First-principles data

According to ωB97X-D3(BJ), the gas-phase abstraction WOF4 + GeH3 → WOF3 + GeH3F has a Ge–F internuclear separation for the new bond in the second-listed product of 1.75 angstrom, a BO_Mayer(Ge–F) of the new bond in product 2 of 0.92 and a charge on the germanium centre in the second product by Hirshfeld partitioning of 0.41 e.
At the HSE06 ΔSCF level, a Si atom (bonded to 1 H at 1.48 Å and 3 O at 1.62 to 1.64 Å; bonded to the added H; 0.8 Å into the amorphous SiO2 from the interface) at an O vacancy with added H (charge +1; 0.1 Å into the amorphous SiO2 from the interface) in a stack of a-SiO2-coated a-InGaZnO4 (model structure 2) (remark: atoms' shifts narrowly missed their lab check; one small model of the interface; includes a wider rearrangement of the stack; the frozen core made Si's shifts 12% too large in test molecules) shows a Si 2p XPS peak shift toward higher binding energy from the average position inside the amorphous SiO2 before the defect is introduced of -0.60 eV.
According to r2SCAN+rVV10//rev-vdW-DF2, AlH(CH3)2 on NiAl(110) with mixed Al/Ni termination and a dmap precoverage of 2.4 per nm² (1.64 nm² cell, dmap: 1-dimethylamino-2-propoxide) (remark: the same calculation in rev-vdW-DF2 missed its lab check on clean surfaces; the layer rearranges into a higher form than its reference, and a lower one may exist; an adsorbed state may be short-lived; the layer has a lower arrangement that the search missed) has an adsorption energy (negative values indicate binding) of -2.04 eV.
At the HSE06 level, C on O's site next to Sc on Hf's site in HfZrO4 in Pc (polar orthorhombic phase, Hf and Zr in alternate (001) planes, charge +2, spin 1/2, on the O site with 1 Hf and 2 Zr at a mean 2.11 Å, about C1 symmetry, nucleus: Zr with 6 O at 2.02 to 2.35 Å and 1 C at 2.22 Å, 2.22 Å from the atom with the most spin) (remark: the isotropic part lacks core polarization) shows an anisotropic component (A∥ − A_iso)/2 of the ⁹¹Zr hyperfine tensor of -11.1 MHz.